{"formula": "Rb4MoS4", "sg": "P-43m", "xc": "DFT (PBEsol)", "lowest optical phonon frequency at Γ (imaginary shown as negative) [1/cm]": 33.48}
{"formula": "Sr3MnN3", "sg": "P63/m", "case": "-1% biaxial strain in the (0001) plane", "xc": "DFT (PBEsol)", "remark": "doubtful", "spin polarization ratio near the Fermi energy [%]": 53.55}
{"formula": "Rb2NiCl5", "sg": "I4mm", "xc": "DFT-LDA", "V/N [A^3/atom]": 25.8}
{"formula": "KInF3", "sg": "R3", "xc": "PET-MAD-S 1.6+D3(BJ) (machine-learned potential)", "V/N [A^3/atom]": 18.8}
{"formula": "SrPb2Te3", "sg": "P-3m1", "case": "on the lattice of SrSn2Te3", "xc": "HSE12", "CBM effective mass [m_e]": 0.19}
{"formula": "KIn6", "sg": "Pm-3m", "xc": "PET-OMAD-S (machine-learned potential)", "remark": "without LO-TO splitting", "top zone-centre optical mode [1/cm]": 243}
{"formula": "Ga7AlAs2Sb6", "sg": "R3m", "xc": "DFT (PBEsol)", "E_form [eV atom⁻¹]": -0.15}
{"formula": "C2H6O6", "sg": "P2_1/c", "case": "1.5 GPa", "xc": "HSE06+D3", "calculated energy gap [eV]": 5.47}
{"formula": "alpha-quartz SiO2", "sg": "P3221", "case": "+2.4% shear strain between [11-20] and [0001]", "xc": "r2SCAN meta-GGA", "median of the energy distribution of optical transitions [eV]": 14.30, "strain energy Es [meV/atom]": 1.381, "shear stress τ [GPa]": 1.418}
{"formula": "RbCdCl2Br", "sg": "P4/mmm", "xc": "HSE06 hybrid DFT", "a-axis lattice constant [Å]": 5.244, "lattice parameter c [Å]": 5.545, "density [g/cc]": 3.797, "nearest-neighbor distance averaged over all atoms [Å]": 2.869, "smallest first-neighbour distance of cadmium [Å]": 2.622, "longest Cd bond length in the first coordination shell [Å]": 2.773}
{"formula": "C12H16CdN2S8", "sg": "C2/m", "case": "+1.6% (010) biaxial strain, out-of-plane dimension fixed", "xc": "r2SCAN+rVV10", "remark": "doubtful", "directional harmonic mean hole mass ⟨1/mh*⟩⁻¹ [m_e]": 2.993}
{"formula": "W4Pd5Pt3", "sg": "C2", "xc": "EAM (force field)", "V/N [A^3/atom]": 16.1}